Calculated properties

Task: estimate the DFT (PBEsol) result for randomly distributed substitutional Ta on Al sites in AlNi (Pm-3m) (2.8 per 100 lattice sites, i.e. 6% of the Al sublattice, ferromagnetic initialization).
Answer: atomic RMSD from ideal lattice sites 0.03 Å and max. principal strain vs. ideal crystal of equal volume, any cell, ±2 % points 0.4 %

Task: estimate the DFT (PBEsol) result for randomly distributed substitutional Ti on Ni sites in NiSi (Pnma) (c = 6.2/100 per lattice site, or 12% relative to Ni sites only) (remark: a cell changed shape, which a film might not allow).
Answer: atomic RMSD from ideal lattice sites 0.18 Å and max. principal strain vs. ideal crystal of equal volume, any cell, ±2 % points 4.4 %

Q: What does DFT (PBEsol) give for randomly distributed substitutional F on Si sites in Si2Zr (Cmcm) (c = 5.9/100 per lattice site, or 9% relative to Si sites only) (remark: many defects may have changed form on relaxing)?
A: The atomic RMSD from ideal lattice sites is 0.21 Å and the max. principal strain vs. ideal crystal of equal volume, any cell, ±2 % points is 0.9 %.

Task: estimate the DFT (PBEsol) result for randomly distributed substitutional Mg on Ta sites in Ta (Im-3m) (6.0 for every 100 atomic sites of the perfect crystal).
Answer: atomic RMSD from ideal lattice sites 0.05 Å and max. principal strain vs. ideal crystal of equal volume, any cell, ±2 % points 0.3 %

Q: What does DFT (PBEsol) give for randomly placed Ag atoms on Co sites in CoSi2 (Fm-3m) (12.1 per 100 lattice sites, or 36% of the Co sites)?
A: The atomic RMSD from ideal lattice sites is 0.23 Å and the max. principal strain vs. ideal crystal of equal volume, any cell, ±2 % points is 2.1 %.

Q: What does DFT (PBEsol) give for randomly distributed substitutional Ta on Cu sites in Cu (Fm-3m) (5.8 for every 100 atomic sites of the perfect crystal)?
A: The atomic RMSD from ideal lattice sites is 0.07 Å and the max. principal strain vs. ideal crystal of equal volume, any cell, ±2 % points is 0.4 %.

Q: What does DFT (PBEsol) give for randomly placed Mo atoms on Ir sites in Ir (Fm-3m) (5.8 per 100 lattice sites)?
A: The atomic RMSD from ideal lattice sites is 0.02 Å and the max. principal strain vs. ideal crystal of equal volume, any cell, ±2 % points is 0.1 %.

Q: What does DFT (PBEsol) give for randomly placed W atoms on Ni sites in NiSi2 (Fm-3m) (5.8 per 100 lattice sites, or 17% of the Ni sites)?
A: The atomic RMSD from ideal lattice sites is 0.21 Å and the max. principal strain vs. ideal crystal of equal volume, any cell, ±2 % points is 1.3 %.